First-principles data

r²SCAN run on Ba₂CuAgSb₂ in P6̄m2, 1/1 SL finished: G_VRH = 29.87 GPa, Hill-averaged Young's modulus = 73.75 GPa, VRH Poisson's ratio = 0.234, longitudinal wave velocity of the polycrystalline aggregate = 3.719 km s⁻¹, transverse wave speed cT in a polycrystalline solid = 2.191 km s⁻¹, θD from the mean sound velocity = 230.9 K